Simulation summary

compound  system  theory  remark  result
gaseous Os(OH)2  name: dihydroxoosmium  PBE0-D3(BJ)//ωB97X-D3(BJ)  a ground state's spin is unsure  quintet-state electronic energy with respect to the triplet state 0.10 eV
gaseous Mo(CO)(PH3)  name: carbonyl(phosphine)molybdenum  B2GP-PLYP-D3(BJ)//ωB97X-D3(BJ)  a ground state's spin is unsure; the neutral has a lower form  quintet-state electronic energy with respect to the triplet state 0.42 eV
gaseous Ta(SH)2⁻  triplet, anion of: bis(sulfanyl)tantalum  PBE0-D3(BJ)//ωB97X-D3(BJ)  a ground state's spin is unsure  quintet-state electronic energy with respect to the triplet state 0.13 eV
gaseous Mn(CO)3⁻  triplet, anion of: tricarbonylmanganese  ωB97M-V//ωB97X-D3(BJ)  a ground state's spin is unsure; spin-contaminated  quintet-state electronic energy with respect to the triplet state 0.09 eV
gaseous MoMe(CO)2⁺  triplet, cation of: dicarbonyl(methyl)molybdenum  ωB97M-V//ωB97X-D3(BJ)  -  quintet-state electronic energy with respect to the triplet state 0.23 eV
gaseous ReOCl  name: chlorooxorhenium  B2GP-PLYP-D3(BJ)//ωB97X-D3(BJ)  -  quintet-state electronic energy with respect to the triplet state 0.46 eV
gaseous FeS2  name: iron disulfide  PBE0-D3(BJ)//ωB97X-D3(BJ)  the quintet is spin-contaminated, so the true gap may differ much; a ground state's spin is unsure  quintet-state electronic energy with respect to the triplet state -0.06 eV
gaseous WCp(NO)  name: (cyclopentadienyl)(nitrosyl)tungsten  B2GP-PLYP-D3(BJ)//ωB97X-D3(BJ)  a ground state's spin is unsure  quintet-state electronic energy with respect to the triplet state 0.07 eV; ΔE(triplet → singlet) excluding zero-point energy -0.64 eV
gaseous Ru(EtCp)⁻  triplet, anion of: (ethylcyclopentadienyl)ruthenium  PBE0-D3(BJ)//ωB97X-D3(BJ)  a ground state's spin is unsure  quintet-state electronic energy with respect to the triplet state 0.01 eV
gaseous RhO⁺  triplet, cation of: rhodium monoxide  r2SCAN-D4//ωB97X-D3(BJ)  -  quintet-state electronic energy with respect to the triplet state 0.20 eV
gaseous ZrCp⁻  triplet, anion of: (cyclopentadienyl)zirconium  r2SCAN-D4//ωB97X-D3(BJ)  -  quintet-state electronic energy with respect to the triplet state 0.12 eV
gaseous Nb(NEt2)2⁻  triplet, anion of: bis(diethylamido)niobium  ωB97M-V//ωB97X-D3(BJ)  -  quintet-state electronic energy with respect to the triplet state 0.36 eV
gaseous MnCp2⁺  triplet, cation of: bis(cyclopentadienyl)manganese  ωB97M-V//ωB97X-D3(BJ)  -  quintet-state electronic energy with respect to the triplet state 0.34 eV
gaseous RhF2⁺  triplet, cation of: rhodium difluoride  B2GP-PLYP-D3(BJ)//ωB97X-D3(BJ)  -  quintet-state electronic energy with respect to the triplet state 0.40 eV
gaseous Mo(iPrCp)⁺  triplet, rearranged, cation of: (isopropylcyclopentadienyl)molybdenum  r2SCAN-D4//ωB97X-D3(BJ)  -  quintet-state electronic energy with respect to the triplet state 0.21 eV
gaseous CrCl3⁺  triplet, cation of: chromium trichloride  PBE0-D3(BJ)//ωB97X-D3(BJ)  -  quintet-state electronic energy with respect to the triplet state 0.70 eV
gaseous Ru(MeCp)⁻  triplet, anion of: (methylcyclopentadienyl)ruthenium  PBE0-D3(BJ)//ωB97X-D3(BJ)  a ground state's spin is unsure  quintet-state electronic energy with respect to the triplet state 0.03 eV
gaseous OsCp⁻  triplet, anion of: (cyclopentadienyl)osmium  ωB97M-V//ωB97X-D3(BJ)  a ground state's spin is unsure  quintet-state electronic energy with respect to the triplet state 0.10 eV
gaseous Ta(NEtMe)  name: (ethylmethylamido)tantalum  r2SCAN-D4//ωB97X-D3(BJ)  -  quintet-state electronic energy with respect to the triplet state 0.16 eV
gaseous Mo(O)Et⁻  triplet, anion of: ethyloxomolybdenum  r2SCAN-D4//ωB97X-D3(BJ)  a ground state's spin is unsure  quintet-state electronic energy with respect to the triplet state -0.18 eV
gaseous MoOBr⁻  triplet, anion of: bromooxomolybdenum  r2SCAN-D4//ωB97X-D3(BJ)  a ground state's spin is unsure  quintet-state electronic energy with respect to the triplet state -0.18 eV
gaseous Nb(NMe2)2⁻  triplet, anion of: bis(dimethylamido)niobium  B2GP-PLYP-D3(BJ)//ωB97X-D3(BJ)  spin-contaminated  quintet-state electronic energy with respect to the triplet state 0.20 eV
gaseous Ru(O)H⁺  triplet, cation of: hydridooxoruthenium  PBE0-D3(BJ)//ωB97X-D3(BJ)  a ground state's spin is unsure  quintet-state electronic energy with respect to the triplet state 0.09 eV
gaseous RhFCl⁺  triplet, cation of: chlorofluororhodium  B2GP-PLYP-D3(BJ)//ωB97X-D3(BJ)  a ground state's spin is unsure  quintet-state electronic energy with respect to the triplet state 0.07 eV